Computed values

According to DFT-PBEsol, substitutional O on the N site (next to 3 Hf and 3 Zr) in HfTaZrN$_3$ (hafnium tantalum zirconium nitride) (P3m1, No. 156) (x_O = 3.7%) has a DOS within ~0.4 eV of E$_F$ of 0.335 states/eV per atom. According to WC, a 2D sheet of germanium monoarsenide (GeAs) has a hole effective mass m$_h$* harmonically averaged over directions of 0.757 m_e. At the PBE+D3(BJ) level, a neutral Sb-on-In antisite (site 5 of 5) in In5P4Sb (Cm) (30-atom cell, from the pure elements) (remark: doubtful: it includes the strain energy of another functional's geometry) shows a ΔE$_f$ of 1.92 eV. At the DFT (LDA) level, Bi substituting for Sn (next to 4 Sn) in SiSn (P3m1) (1 in 12) shows a ΔE$_{sub}$ of 0.62 eV. According to DFT-r2SCAN, V$_4$Fe$_4$BiAs$_3$ (vanadium iron bismuth arsenide) (P-43m, No. 215) has an E$_f$ of -0.15 eV per atom. At the DFT (LDA) level, substitutional Pt on the Co site in cobalt disilicide (CoSi$_2$) (R-3m, No. 166) ((111)-oriented, in-plane biaxial strain of -1%, 1 of 8 sites doped) (remark: doubtful: it includes the strain energy of another functional's geometry) shows a ΔE$_{sub}$ of 0.47 eV. At the r2SCAN+rVV10 level, Ga$_2$AsI (Cm, No. 8) (remark: doubtful: it includes the strain energy of another functional's geometry) shows an E$_f$ of -0.24 eV per atom. According to DFT-PBEsol, BeZnO$_2$ (beryllium zinc oxide) (Pmn2$_1$, No. 31) has a Hill shear modulus of 77.62 GPa and a VRH Young's modulus of 201.7 GPa. According to PET-MAD-S 1.6 (machine-learned potential), the (001) surface of ZrTiSi4 (P2/c) (8.5 Å film) has a surface energy γ of 2.10 J m⁻². According to DFT-PBE, Li$_5$NCl$_2$ (P2/m, No. 10) has a cell length a of 6.738 Å, a length of lattice vector b of 3.649 Å, a c of 9.212 Å, a ρ of 1.761 g/cm3, a mean nearest-neighbour distance of 2.170 Å and a lattice parameter β (conventional cell) of 95.09 deg. According to SevenNet-0 (machine-learned potential), the (110) surface plane of intermetallic RuCo$_3$Al$_4$ (P4/mmm, No. 123) (6.1 Å thick) has a surface energy γ of 2.24 J m⁻². At the PET-OMat-S (machine-learned potential) level, the (010) surface of PtNiGe2 (Pmc21) (6.0 Å film) shows a surface energy γ of 1.44 J m⁻². According to PBE+D3(BJ), the (110) surface plane of Al$_3$PN$_2$ (Cmc2$_1$, No. 36) (15.1 Å thick) (remark: doubtful: it includes the strain energy of another functional's geometry) has a surface energy γ of 1.58 J m⁻². According to MACE-MPA-0 (machine-learned potential), the (110) surface plane of intermetallic BaHg (Pm-3m, No. 221) (11.6 Å thick) has a surface energy γ of 0.32 J m⁻². According to PET-OMat-S (machine-learned potential), SnSi$_7$ (tin silicide) (P-43m, No. 215) has a volume per atom of 22.0 Å³/atom. At the PET-OMAD-S (machine-learned potential) level, substitutional Al on the Zn site in Mg$_3$Zn$_2$O$_5$ (magnesium zinc oxide) (C2/m, No. 12) (1/6 substitution) shows a ΔE$_{sub}$ of -1.81 eV. At the PBEsol+D3(BJ) level, a 2D sheet of Hg$_3$AsSe$_3$SI (P6$_3$mc, No. 186) (1-layer-thick film) (remark: doubtful: it includes the strain energy of another functional's geometry) shows an E$_f$ of -0.04 eV per atom. According to DFT-r2SCAN, substitutional Cl on the O site (next to 2 Ta and 1 W) in WTaO$_4$ (tungsten tantalum oxide) (P-42$_1$m, No. 113) (1/16 substitution) has a cell length a of 4.970 Å, a c of 5.781 Å, a mean distance between the dopant and its 3 nearest neighbours of 2.410 Å and a ΔV$_{atom}$/V$_{atom}$ of 3.804 %. According to PBE+D3(BJ), Sn$_3$S$_4$Se$_2$ (Cm, No. 8) has a mean interlayer spacing ⟨d⟩ of 5.888 Å. At the DFT (LDA) level, Sb substituting for Te in PtTe (R-3m) (1 in 14) shows a DOS within ~0.4 eV of E$_F$ of 0.455 states/eV per atom. According to SevenNet-l3i5+D3(BJ) (machine-learned potential), a neutral S vacancy in GaInSSe (P-6m2, No. 187) (relative to the pure elements, supercell of 32 atoms) has a ΔE$_f$ of 2.51 eV. According to DFT (LDA), a 2D sheet of Bi$_4$Se$_3$Te$_3$ (P2/m, No. 10) (2-layer-thick film) has a computed bandgap of 0.48 eV. According to PET-OMat-S (machine-learned potential), KCoMnAs$_2$ (potassium cobalt manganese arsenide) (I-4m2, No. 119) has a lowest Γ-point phonon frequency excluding acoustic modes (imaginary reported as negative) of 98.56 cm⁻¹. According to MACE-MPA-0 (machine-learned potential), the (001) surface of NiAl2 (Immm) (16.0 Å film) has a surface energy γ of 1.27 J m⁻².